DFT results

Sc/Nb co-substituted Pca2₁ HfO2 (Sc on 3.12% of cation sites, Nb on 3.12% of cation sites) (stress-free, one quasi-random Hf30ScNbO64 cell, lowest unconstrained path found for polarization reversal in 32 formula units) was studied in HSE06 on r2SCAN+rVV10 geometries (remark: not checked against measurements), where its barrier height for polarization switching equals 67.3 meV per formula unit.
Within r2SCAN+rVV10, a shorted capacitor of tetragonal (P4mm) PbTiO3 (001) between Rh-ended RhAl(001) electrodes (16 cation planes thick, ending in TiO2 below and PbO above, CsCl-type RhAl strained to fit the film, abrupt single-domain model, polarized toward the top interface, planes counted from the interface that the polarization points away from) (remark: not checked against measurements; the electrode is strained by up to 7.8%) is found to have a DOS at the Fermi level in cation layer 13 of 0.00081 per eV per cation, a DOS at the Fermi level in cation layer 14 of 0.0043 per eV per cation, a DOS at the Fermi level in cation layer 15 of 0.027 per eV per cation and a DOS at the Fermi level in cation layer 16 of 0.13 per eV per cation.
A suspended 1.26 nm diameter [001]-oriented nanowire of NiSi [Pnma, No. 62] (58 atoms per repeat, as Ni29Si29, 300 K, current along the wire) was studied in PBEsol on rescaled r2SCAN geometries (remark: not checked against measurements; partly reconstructed from the ideal cut), where its ballistic conductance equals 5.10 G₀, its ballistic electrical conductance divided by cross-section area equals 0.321 ×10¹⁵ S/m², its bulk-normalized ballistic conductance per area equals 0.628 and its conductivity relative to bulk at the same constant relaxation time equals 0.224.
Pt(CH3)(CO) adsorbed on the Pt (111) facet was studied in optB88-vdW//rev-vdW-DF2 (remark: the same calculation in rev-vdW-DF2 missed its lab check), where its formation energy (reference phases: Pt(s), CH4(g), H2O(g), H2(g)) equals 1.86 eV.
an N vacancy in a stack of amorphous HfO2 and amorphous SiO2 between TiN(001) electrodes with 1.7 more O per nm² (4.2 Å inside the electrode from interface 1 (with the amorphous HfO2), at a site bonded to 6 Ti, 8.6×10¹³ per cm²) was studied in r2SCAN (remark: one site in one model; only its sign was checked against measurements), where its ΔΦ_B,n (> 0 when the effective work function increases) equals -0.01 eV.
Within ωB97M-V//ωB97X-D3(BJ), gaseous Ta(OEt)2 (name: diethoxotantalum) (remark: a ground state's spin is unsure) is found to have an E_el(quartet) − E_el(doublet) of 0.35 eV.
Within harmonic transition-state theory on rev-vdW-DF2, *CH3CH(CH2)OH → *CH3C(CH2)OH + *H over Ir(111) (remark: this method missed its lab check on barriers) is found to have a log10(k_f/s⁻¹) at 200 °C of 10.3, a log10(k_f/s⁻¹) at 300 °C of 10.9, a log10(k_f/s⁻¹) at 400 °C of 11.3 and a log₁₀(k_−1/s⁻¹), reverse step, per site with θ = 1 for each reacting adsorbate, T = 300 °C of 7.5.
Within r2SCAN on r2SCAN+rVV10 geometries, an O atom (in C5H7O2; bonded to C, and to Hf of the surface; accepting an H bond from O) of reacted acetylacetone (enol) (split into C5H7O2 (on Hf) and H (on O)) on clean (001) face of HfO2 in the monoclinic phase (coverage 0.95 per nm²) (remark: the surface is metastable, as it has a lower form; other products may be lower) is found to have a Bader charge on O in the ground state of -1.26 e, an atoms-in-molecules (AIM) charge on O with the core vacancy present and its charge counted of -0.75 e and a screening electrons gained by the adsorbate with the core hole (Bader count, which overstates charge transfer) of 0.20.
N on O's site in HfSiO4 [I41/amd] (charge 0, spin 1/2, about Cs symmetry, nucleus: Hf with 7 O at 2.11 to 2.31 Å and 1 N at 2.27 Å, 2.27 Å from the atom with the most spin) was studied in DD-PBE0 on HSE06 geometries (remark: the isotropic part lacks core polarization), where its isotropic hyperfine coupling constant of ¹⁷⁷Hf equals -17.2 MHz and its dipolar ¹⁷⁷Hf hyperfine coupling constant T (A∥ = a_iso + 2T) equals -0.61 MHz.
Within r2SCAN+rVV10, a freestanding (011)-oriented monoclinic ZrO2 (P21/c) thin film with a thickness of 8 cation layers (with 3 HCl taken up on each face per 38 Å² cell) (remark: not checked against measurements) is found to have an effective coordination number in cation layer 1 from the surface, averaged over both faces of 6.6, an effective coordination number in cation layer 2 from the surface, averaged over both faces of 6.6, an effective coordination number in cation layer 3 from the surface, averaged over both faces of 6.6 and an effective coordination number in cation layer 4 from the surface, averaged over both faces of 6.7.
the gas-phase reaction TaCl5 + HF → TaFCl4 + HCl was studied in transition-state theory on r2SCAN-D4//PBE0-D3(BJ) (remark: not checked against measurements; the reactants first form a complex; the barrier from the reactants' complex may be much higher), where its log10(k′/s⁻¹), with k′ the pseudo-first-order rate constant at 100 Pa co-reactant and 200 °C equals 4.7, its log10(k′/s⁻¹), with k′ the pseudo-first-order rate constant at 100 Pa co-reactant and 300 °C equals 4.4 and its log10(k′/s⁻¹), with k′ the pseudo-first-order rate constant at 100 Pa co-reactant and 400 °C equals 4.3.
A Cl atom (bonded to 3 Ru of the surface) of reacted SiMe2Cl2 (split into C2H6ClSi (on O and Ru) and Cl (on Ru)) on Ru(0001)-p(2×2)-O (θ = 1/4, hcp sites) (coverage 0.99 per nm²) was studied in r2SCAN ΔSCF on r2SCAN+rVV10 geometries (remark: not checked against measurements; other products may be lower), where its core-level Cl 2p3/2 binding-energy shift (relative to Cl bonded to Si in gaseous SiMe2Cl2, after adding the adsorbate-free surface's work function) equals -2.07 eV, its initial-state part of the Cl 2p3/2 shift (relative to Cl bonded to Si in gaseous SiMe2Cl2, after adding the adsorbate-free surface's work function) equals 1.33 eV and its final-state (screening) part of the Cl 2p3/2 shift (relative to Cl bonded to Si in gaseous SiMe2Cl2, after adding the adsorbate-free surface's work function) equals -3.40 eV.
Within r2SCAN, O interstitial in amorphous InGaZnO4 (cooling rate 270 K/ps) (at a site where it rests at charge 0 as a peroxide ion, with O bonded to Ga at 1.90 Å, Ga at 2.04 Å, and O bonded to In at 2.31 Å, Zn at 2.31 Å, In at 2.63 Å, Fermi level at the conduction band minimum, against ½O2) (remark: a learned potential made the glass; not checked against measurements, and a related check on crystals missed; a single hole may be bound too weakly; one site in one model) is found to have an E^f (q = -1) of 0.07 eV.
Within B2GP-PLYP-D3(BJ)//ωB97X-D3(BJ), I⁺ fragment ion production via e⁻ + InH2I → InH2 + I⁺ + 2e⁻ in the gas phase (remark: not checked against measurements) is found to have a thermochemical onset at 0 K of 13.37 eV.
Within transition-state theory on r2SCAN+rVV10, the reaction O-SiMe3* + Si2Cl6 → O-Si(SiCl3)Cl2* + SiMe3Cl (inhibitor's displacement; following O-H* + SiMe3(NMe2) → O-SiMe3* + HNMe2; the grafted Si is bonded to one O of the surface; SiCl3 = trichlorosilyl) on α-cristobalite SiO2(101) terminated by 4.9 non-geminal single silanol groups per nm² (1.63 nm² cell) (remark: not checked against measurements) is found to have a lg(k/s⁻¹), adsorbed state → TS, at 100 °C of -28.9, a lg(k/s⁻¹), adsorbed state → TS, at 200 °C of -20.6, a lg(k/s⁻¹), adsorbed state → TS, at 300 °C of -15.3 and a lg(k/s⁻¹), adsorbed state → TS, at 400 °C of -11.5.
The C–C complex (C_Si–C_Si) in β-Si3N4 [P6_3/m, No. 176] (charge -2, atom: C with 3 N at 1.45 to 1.50 Å and 1 C at 1.54 Å, part of the defect) was studied in HSE06 ΔSCF on r2SCAN geometries (remark: such values missed their lab check), where its C 1s core-level shift with respect to C_Si in the 0 charge state equals -2.78 eV.